DFT results

According to r2SCAN+rVV10, initially bare cubic TaN(100), after adsorbing 2.6 Cl per nm² (0.77 nm² cell) (remark: from a provisional projection; the starting surface has a lower form) has a Cl-Ta ICOHP (avg.), added Cl attached to 1 Ta of -4.74 eV and an average Cl–Ta ICOBI of added Cl atoms coordinated to 1 Ta of 0.73.